* tetragonal MgZrN2 (I4_1/amd, No. 141): HSE06 calculated Eg (direct) 1.606 eV